Simulation summary

LiNO3 (R-3c) (+1% uniaxial strain along [11-20], other dimensions held) was studied in PBEsol, where its static permittivity equals 7. Fe2ZnB2 (Cmmm) was studied in MACE-MPA-0 (machine-learned potential), where its bulk modulus equals 182 GPa.